Crystal & Symmetry & System & Theory & Remark & Result \\
\hline
inward migration of O at the Si-terminated t-MoSi$_{2}$(112) surface & - & most weakly bound O adatom at a coverage of 9.7 atoms/nm² (8 per cell), the rest remaining adsorbed, from its most stable surface site to its most stable subsurface site within 2.15 Å of the surface & BEEF-vdW on rescaled rev-vdW-DF2 geometries & not checked against measurements; the layer reconstructs the surface, and other reconstructions may be lower; metastable, as a structure with another adatom moved lies lower & energy barrier for the entire pathway, neglecting zero-point vibrational energy 1.40 eV \\
zb-ZnO:Li,Sc with Li on 16.7% and Sc on 16.7% of cation sites & - & zero stress, one Zn$_{32}$Li$_{8}$Sc$_{8}$O$_{48}$ special quasirandom structure (SQS) & r2SCAN & not checked against measurements & a-axis lattice parameter 4.572 Å \\
cubic ordered Ga$_{0.875}$Al$_{0.125}$As & #216 & Al-site Re, ordered alloy & r²SCAN with HSE06 band edges & - & ZPL position for electron capture by a center of charge +1 1.16 eV; Franck-Condon shift d$_{FC}$ for capture of an electron by a center of charge +1 0.08 eV; emission linewidth at 300 K for electron capture by the +1 charge state 0.15 eV \\
bare Si(111)-(2×2) with adatoms and rest atoms & - & etch step ClF3(g) → ClF2 (on 1 Si) + F (on 1 Si) (ClF3 breaking its Cl-F bond), 1.54 nm² surface cell & r²SCAN+rVV10 & not checked against measurements & ΔE from the separated reactants to the product -6.79 eV \\